[r²SCAN] Cu2Pd5Sb [I4/mmm]: V/N = 14.7 A^3/atom
[r2SCAN+SOC] Ba2PdSr(010) [Immm], 12.1 Å film: density of states within about 0.2 eV of the Fermi energy = 0.913 states/eV per atom
[PET-OMat-S (machine-learned potential)] L12 Co3Ta, substitutional strontium impurity at the tantalum site (SrTa), 1 in 8: energy of substitution = 4.85 eV
[PET-OMat-S (machine-learned potential)] Hf3Mn4Ta [P4/mmm]: elastic stiffness constant C44 = 46.60 GPa, Poisson's ratio (Hill) = 0.328, longitudinal wave velocity of the polycrystalline aggregate = 4.318 km/s, isotropic aggregate V_S = 2.184 km/s, θ_D from the mean sound velocity = 292.7 K
[LDA] RuRh2NiAl4 [Amm2]: density of states within about 0.4 eV of the Fermi energy = 0.326 states/eV per atom
[BEEF-vdW] SbSc2Te(110) [P4/mmm], 5.8 Å film (remark: doubtful: it includes the strain energy of another functional's geometry): γ_surf = 0.40 J/m^2
[LDA] Sc3NiAl3Si2 [P-62m], (10-10) surface, 17.0 Å film (remark: doubtful: it includes the strain energy of another functional's geometry): γ_surf = 1.65 J/m^2
[r2SCAN+D4] Cu7Al3 [C2/m], (100) surface, 19.2 Å film: E_vac − E_F = 4.26 eV
[PBEsol] CuK2P2Rb3 [R-3m]: ΔH_f = -0.25 eV atom⁻¹
[MGGAC] Mo2SSe2Te [C2/m], free-standing 2D crystal, 2 layers: CBM depth below vacuum = 4.79 eV
[PBEsol] CoGa4Ru2Sc(11-20) [R-3m], 10.6 Å film: density of states within about 0.2 eV of the Fermi energy = 0.592 states/eV per atom
[PBEsol] O4PbTi [I41md], neutral titanium vacancy (VTi), 24-atom cell (remark: doubtful: the cell's symmetry or starting geometry may have kept it from a lower structure): total spin magnetic moment of the cell = 4 μB